| compound | system | functional | remark | E_removal (easiest site found, any ligands from the surface) [eV] |
|---|---|---|---|---|
| initially bare anatase TiO2(001), after adsorbing 7.0 HBr per nm² | removal of one surface atom as TiBr4(g), 1.28 nm² cell | r2SCAN+rVV10 | not checked against measurements; a rebuilt layer, which a real surface needn't reach; an upper bound; the starting surface has a lower form | 2.31 |
| rearranged form of bare C54-TiSi2(001), after adsorbing 5.1 Br per nm² | removal of one surface atom as TiBr(g), 1.57 nm² cell | rev-vdW-DF2//r2SCAN+rVV10 | not checked against measurements; a rebuilt layer, which a real surface needn't reach; an upper bound | 6.27 |
| restructured, hydroxylated h-La₂O₃(0001) surface bearing OH, after uptake of 5.0 HCl molecules per nm² | removal of one surface atom as LaCl3(g), in-plane supercell area: 1.20 nm2 | RPBE//r2SCAN+rVV10 | not checked against measurements; a rebuilt layer, which a real surface needn't reach; an upper bound | 3.52 |
| monolayer Cl-terminated Ge(111) (one Cl per top Ge atom) after uptake of a further 1.6 Cl atoms per nm² | removal of one surface atom as GeCl2(g), in-plane supercell area: 1.25 nm2 | r2SCAN+rVV10 | not checked against measurements; a rebuilt layer, which a real surface needn't reach; an upper bound | 1.36 |